DFT results

## Y3Cu3Zn8 (space group Immm)
r2SCAN meta-GGA results
bandwidth of hyperbolic dispersion: 0.00 eV
mean imaginary part of the interband dielectric function from 800 to 2500 nm: 50

## Cu3AgAl2 (space group C2/c)
r2SCAN meta-GGA results
bandwidth of hyperbolic dispersion: 0.00 eV
mean imaginary part of the interband dielectric function from 800 to 2500 nm: 43

## La4Pd2Ga5 (space group P2/m)
r2SCAN meta-GGA results
bandwidth of hyperbolic dispersion: 0.00 eV
mean imaginary part of the interband dielectric function from 800 to 2500 nm: 45

## Y3IrPt2Zn3 (space group P-62m)
r2SCAN meta-GGA results
bandwidth of hyperbolic dispersion: 0.00 eV
mean imaginary part of the interband dielectric function from 800 to 2500 nm: 44

## V5MoAl2 (space group P-4m2)
r2SCAN meta-GGA results
bandwidth of hyperbolic dispersion: 0.00 eV
mean imaginary part of the interband dielectric function from 800 to 2500 nm: 51

## LaScSi3 (space group Cmcm)
r2SCAN meta-GGA results
bandwidth of hyperbolic dispersion: 0.00 eV
mean imaginary part of the interband dielectric function from 800 to 2500 nm: 41

## AgPdPt2O6 (space group Cmmm)
r2SCAN meta-GGA results
bandwidth of hyperbolic dispersion: 0.00 eV
mean imaginary part of the interband dielectric function from 800 to 2500 nm: 3.4

## YCu2In3 (space group P6/mmm)
r2SCAN meta-GGA results
bandwidth of hyperbolic dispersion: 0.00 eV
mean imaginary part of the interband dielectric function from 800 to 2500 nm: 33